V_OH defect (one H inside an O vacancy) in a-In-Ga-Zn-O with In:Ga:Zn = 1:3:6 (defect charge -1, H bridging two Zn at 1.61 and 1.80 Å, H to nearest O 2.60 Å) was studied in r2SCAN (remark: a learned potential made the glass; this method's wavenumbers just missed their lab check), where its highest hydrogen mode frequency, harmonic equals 1578 cm⁻¹ and its Bader atomic charge of H equals -0.43 e. a V_O filled by one H in amorphous Ga-Zn-O, Ga:Zn = 2:1 (q = +1, d(H–Ga) = 1.65 Å, d(H–Zn) = 1.84 Å, d_min(H···O) = 2.59 Å) was studied in r2SCAN (remark: a learned potential made the glass; this method's wavenumbers just missed their lab check), where its highest hydrogen mode frequency, harmonic equals 1608 cm⁻¹ and its Bader atomic charge of H equals -0.44 e. interstitial H in amorphous In-Ga-Zn oxide (In:Ga:Zn = 2:1:1) (charge -1, with H bonded to Ga at 1.90 Å, In at 2.01 Å, and 2.42 Å from the nearest O) was studied in r2SCAN (remark: a learned potential made the glass; this method's wavenumbers just missed their lab check), where its highest hydrogen mode frequency, harmonic equals 1124 cm⁻¹ and its Bader atomic charge of H equals -0.51 e. H_i in amorphous InGaZnO4 (q = -1, d(H–Zn) = 1.71 Å, d(H–Ga) = 1.80 Å, d_min(H···O) = 2.43 Å) was studied in r2SCAN (remark: a learned potential made the glass; this method's wavenumbers just missed their lab check), where its highest hydrogen mode frequency, harmonic equals 1338 cm⁻¹ and its Bader atomic charge of H equals -0.46 e. Within r2SCAN, V_OH defect (one H inside an O vacancy) in a-In-Ga-Zn-O with In:Ga:Zn = 2:3:1 (defect charge +1, H bridging two Ga at 1.58 and 2.10 Å, H to nearest O 2.48 Å) (remark: a learned potential made the glass; this method's wavenumbers just missed their lab check) is found to have a highest hydrogen mode frequency, harmonic of 1818 cm⁻¹ and a Bader atomic charge of H of -0.44 e. H_i defect in amorphous In-Ga-Zn oxide, cation ratio In:Ga:Zn = 2:1:3 (-1 charge state, H–In bond length 1.77 Å, shortest H···O distance 2.39 Å) was studied in r2SCAN (remark: a learned potential made the glass; this method's wavenumbers just missed their lab check), where its highest hydrogen mode frequency, harmonic equals 1604 cm⁻¹ and its Bader atomic charge of H equals -0.39 e. Within r2SCAN, V_OH defect (one H inside an O vacancy) in a-In-Ga-Sn-O with In:Ga:Sn = 4:1:1 (defect charge +1, H bridging two In at 1.95 and 2.08 Å, H to nearest O 2.55 Å) (remark: a learned potential made the glass; this method's wavenumbers just missed their lab check) is found to have a highest hydrogen mode frequency, harmonic of 1084 cm⁻¹ and a Bader atomic charge of H of -0.47 e. Within r2SCAN, H_i defect in amorphous In-Ga-Zn oxide, cation ratio In:Ga:Zn = 4:1:1 (q = -1, d(H–Zn) = 1.75 Å, d(H–In) = 1.84 Å, d_min(H···O) = 2.51 Å) (remark: a learned potential made the glass; this method's wavenumbers just missed their lab check) is found to have a highest hydrogen mode frequency, harmonic of 1588 cm⁻¹ and a Bader atomic charge of H of -0.43 e. Within r2SCAN, V_OH defect (one H inside an O vacancy) in a-In-Ga-Zn-O with In:Ga:Zn = 3:1:1 (net charge -1, bond lengths: H-Zn 1.76 Å, H-In 1.91/2.01 Å, closest H-O contact: 2.49 Å) (remark: a learned potential made the glass; this method's wavenumbers just missed their lab check) is found to have a highest hydrogen mode frequency, harmonic of 1364 cm⁻¹ and a Bader atomic charge of H of -0.47 e. a V_O filled by one H in amorphous In-Ga-O, In:Ga = 3:1 (-1 charge state, H coordinated by three In (1.99, 2.09, 2.31 Å) and 2.42 Å from the closest O) was studied in r2SCAN (remark: a learned potential made the glass; this method's wavenumbers just missed their lab check), where its highest hydrogen mode frequency, harmonic equals 1237 cm⁻¹ and its Bader atomic charge of H equals -0.52 e. a V_O filled by one H in amorphous In-Ga-O, In:Ga = 1:1 (q = +1, d(H–Ga) = 1.60 Å, d(H–In) = 1.97 Å, d_min(H···O) = 2.50 Å) was studied in r2SCAN (remark: a learned potential made the glass; this method's wavenumbers just missed their lab check), where its highest hydrogen mode frequency, harmonic equals 1746 cm⁻¹ and its Bader atomic charge of H equals -0.44 e. Within r2SCAN, a V_O filled by one H in amorphous Ga-Zn-O, Ga:Zn = 1:1 (q = +1, d(H–Ga) = 1.62 Å, d(H–Zn) = 1.94 Å, d_min(H···O) = 2.85 Å) (remark: a learned potential made the glass; this method's wavenumbers just missed their lab check) is found to have a highest hydrogen mode frequency, harmonic of 1661 cm⁻¹ and a Bader atomic charge of H of -0.43 e. interstitial H in amorphous In-Ga-Zn oxide (In:Ga:Zn = 1:4:1) (charge -1, with H bonded to Ga at 1.66 Å, Ga at 1.76 Å, and 2.27 Å from the nearest O) was studied in r2SCAN (remark: a learned potential made the glass; this method's wavenumbers just missed their lab check), where its highest hydrogen mode frequency, harmonic equals 1763 cm⁻¹ and its Bader atomic charge of H equals -0.47 e. Within r2SCAN, H interstitial in amorphous In-Zn-O (In:Zn = 2:1) (q = -1, d(H–Zn) = 1.67 Å, d(H–In) = 1.86 Å, d_min(H···O) = 2.49 Å) (remark: a learned potential made the glass; this method's wavenumbers just missed their lab check) is found to have a highest hydrogen mode frequency, harmonic of 1660 cm⁻¹ and a Bader atomic charge of H of -0.45 e. one H trapped in an O vacancy in amorphous Ga2O3 (defect charge +1, H bridging two Ga at 1.67 and 1.72 Å, H to nearest O 2.45 Å) was studied in r2SCAN (remark: a learned potential made the glass; this method's wavenumbers just missed their lab check), where its highest hydrogen mode frequency, harmonic equals 1764 cm⁻¹ and its Bader atomic charge of H equals -0.48 e. an O vacancy holding one H in amorphous In-Zn oxide (In:Zn = 1:5) (charge -1, with H bonded to Zn at 1.64 Å, Zn at 1.81 Å, and 2.67 Å from the nearest O) was studied in r2SCAN (remark: a learned potential made the glass; this method's wavenumbers just missed their lab check), where its highest hydrogen mode frequency, harmonic equals 1471 cm⁻¹ and its Bader atomic charge of H equals -0.48 e.